We ran DFT (LDA) on a sheet of TlCuS (space group P4/nmm) (2 layers) and found that its computed smallest direct gap is 0.759 eV.
We ran r2SCAN+SOC on a (101)-oriented Ti₂MoGa₂ surface (space group #127) (t_film = 12.1 Å) and found that its work function is 3.98 eV.
When Sb substituting for W in WAl5 (space group P6322) (1 in 8) is calculated with PET-OMat-S (machine-learned potential), the substitution energy is 3.27 eV.
When Mg₂MnCdS₂Te₂ (space group #8) is calculated with HSE12s (remark: doubtful: it includes the strain energy of another functional's geometry), the energy of mixing from MgCdSTe and MgMnSTe in the Pmc21 structure is -1.006 meV/atom.
We ran hybrid DFT (HSE06) on a neutral interstitial H atom in In₃Ga₃AlSb₇ (space group #8) (calculated in a cell of 42 atoms) and found that its computed gap between filled and empty levels is 0.000 eV.
When Mn₂Ta₂O₇ (space group #12) is calculated with DFT (PBEsol) (remark: not the ground state), the volume is 14.0 Å³ per atom.
We ran evGW0@r2SCAN on Ag₄In₂SbAsSe₈ (space group #8) and found that its computed band gap is 1.92 eV.
We ran TASK on Pb incorporated on the Li sublattice in LiFeCl₄ (space group #82) (1 out of 5) and found that its net spin moment of the cell is 24 μB and its largest spin moment on one atom is 4.049 μB.
We ran BEEF-vdW on a (110)-oriented Mn₂FeGa surface (space group #216) (t_film = 4.0 Å) and found that its density of states within about 0.2 eV of the Fermi level is 1.224 states/eV per atom, its spin polarisation near the Fermi level is -32.91 % and its largest spin moment on one atom is 3.113 μB.
When Mo incorporated on the Ta sublattice in TaSi₂ (space group #153) (1 out of 9) is calculated with DFT (r2SCAN), the density of states within about 0.4 eV of the Fermi level is 0.278 states/eV per atom.
When a (100)-oriented Y₂IrNi surface (space group #11) (t_film = 10.4 Å) is calculated with DFT (r2SCAN), the density of states within about 0.2 eV of the Fermi level is 0.551 states/eV per atom.
We ran DFT (r2SCAN) on a neutral interstitial O atom in ordered TaW₁.₅Mo₀.₅N₃ (space group #8) (pure-element reservoirs, 36-atom supercell) and found that its formation energy is 3.61 eV.